the tetragonal Y5Cu4Al (101) surface (No. 123) (10.1 Å film) was studied in DFT-PBEsol, where its E_surf equals 1.54 J/m². Within hybrid DFT (HSE06), the orthorhombic LaPdGa2Si (100) surface (No. 44) (12.5 Å film) (remark: doubtful: it includes the strain energy of another functional's geometry) is found to have an E_surf of 1.22 J/m². Within PET-OMat-S (machine-learned potential), hexagonal Zn2WMoN4 (No. 187) is found to have a compression modulus of 268 GPa. Within vdW-DF2, the (100) surface of Tc2P3 (C2/m) (20.4 Å film) is found to have a work function φ of 5.41 eV. A free-standing 2D crystal of monoclinic TaCo2Te3 (No. 11) (2 layers) was studied in r2SCAN+rVV10, where its work function φ equals 4.52 eV. tetragonal Ti2Pt2InBi (No. 122) was studied in DFT-PBEsol, where its Θ_D (elastic) equals 255.7 K. tetragonal La2Pd5Zn2 (No. 123) was studied in WC, where its density of states N(E) averaged over approximately E_F ± 0.4 eV equals 0.456 states/eV per atom. Within hybrid DFT (HSE06), the point defect As_Sb (5-fold site) in orthorhombic La2Pd4AgSb3 (No. 21) (1 in 9) is found to have a density of states N(E) averaged over approximately E_F ± 0.4 eV of 0.296 states/eV per atom. The neutral point defect Vac_Zn (site 5 of 5) in tetragonal Ca2PdZn7 (No. 115) (30-atom cell) was studied in DFT (r2SCAN), where its mean outward relaxation of the nearest neighbours around the defect equals -0.173 Å and its largest displacement magnitude among host-lattice atoms equals 0.388 Å. Within vdW-DF2, the monoclinic Ti2IrO5 (001) surface (No. 12) (9.7 Å film) is found to have a magnetization M of 0.12 μ_B/atom. Within B3LYP, pyrochlore Ca2Ta2O7 is found to have a calculated maximum gap around the Fermi energy of 4.085 eV and a calculated occupied-unoccupied gap of 4.085 eV. Within DFT-PBEsol, the point defect Ag_Cu in orthorhombic IrCu2Al4 (No. 65) (12.5% Ag) is found to have a density of states N(E) averaged over approximately E_F ± 0.4 eV of 0.224 states/eV per atom. Within HISS, the tetragonal Zr2N2O (101) surface (No. 139) (11.3 Å film) is found to have a calculated E_g^dir of 4.114 eV. trigonal Ge2As2Te5 (No. 164) was studied in r2SCAN0, where its calculated maximum gap around the Fermi energy equals 1.075 eV and its calculated occupied-unoccupied gap equals 1.075 eV. Within HISS, the monoclinic CsTeSe3 (001) surface (No. 14) (13.1 Å film) is found to have a calculated E_g^dir of 1.776 eV. The point defect Pt_Si in Mn5Si3-type Zr5Si3 (No. 193) (1 in 12) was studied in r2SCAN+rVV10, where its density of states N(E) averaged over approximately E_F ± 0.4 eV equals 0.581 states/eV per atom. Within vdW-DF-C09, the tetragonal LaRuIrP2 (100) surface (No. 129) (6.3 Å film) is found to have a work function φ of 3.74 eV. monoclinic Mg4CdBeS3Te3 (No. 8) was studied in rSCAN (remark: doubtful: it includes the strain energy of another functional's geometry), where its enthalpy of mixing ΔH_mix from the Cm end members Cd5BeS3Te3 and Mg5BeS3Te3 equals 12.32 meV atom⁻¹. the tetragonal KAuC2 (110) surface (No. 123) (14.9 Å film) was studied in optB88-vdW, where its EA equals 3.34 eV. Within r2SCAN+SOC, the orthorhombic B5P2AsSb2 (010) surface (No. 44) (6.8 Å film) is found to have an EA of 4.70 eV. Within DFT (r2SCAN), monoclinic Ag4Hg2SiGeS2Te6 (No. 8) is found to have a ΔH_f of -0.18 eV per atom. Within DFT-PBEsol, a slab cut parallel to the (110) plane of Y2NiZn (about 10 Å thick, with Cu for the outermost Y) is found to have a ⟨d_NN⟩ of 2.510 Å, a distance between the outermost atomic planes of 7.006 Å and a nearest-neighbour distance from a substitution site to the rest of the slab of 2.436 Å. A slab cut parallel to the (010) plane of CaIr2B2 (about 9 Å thick) was studied in DFT (r2SCAN), where its work function φ equals 4.47 eV. Within DFT-PBEsol, the hexagonal HfCoAl (10-10) surface (No. 189) (17.7 Å film) is found to have a density of states N(E) averaged over approximately E_F ± 0.2 eV of 0.788 states/eV per atom. monoclinic Li6Ni2Ag (No. 12) was studied in N12, where its density of states N(E) averaged over approximately E_F ± 0.4 eV equals 0.379 states/eV per atom. cubic Rh2NiGe (No. 225) was studied in DFT-PBEsol, where its lowest zone-center optical phonon frequency (negative if imaginary) equals 148.0 cm-1. Within DFT-PBEsol, a neutral Se interstitial in Pd2AsSe (P21/c) (32-atom cell, from the pure elements) is found to have an E_f of 1.86 eV. CuCd2GaTe3S (Cm) was studied in hybrid DFT (HSE06), where its electron band mass equals 0.12 mₑ. Within MACE-MPA-0 (machine-learned potential), the trigonal CsNaCd2Sb2 (11-20) surface (No. 164) (7.3 Å film) is found to have an E_surf of 0.38 J/m². Within DFT (LDA), a free-standing 2D crystal of monoclinic ordered MoS1.5Te0.5 (No. 10) (1 layer) (remark: doubtful) is found to have an EA of 4.75 eV. Within DFT-PBEsol, Ga2AlIn3N6 (P1) is found to have a hole conductivity effective mass (directional harmonic mean) of 0.239 mₑ, a median energy of optical transitions of 5.619 eV and an enthalpy of mixing ΔH_mix from the Cc end members GaAl2N3 and GaIn2N3 of 22.27 meV atom⁻¹. Within rev-vdW-DF2, a free-standing 2D crystal of monoclinic W2SnS4Se2 (No. 8) (1 layer) (remark: doubtful) is found to have an IP of 5.67 eV.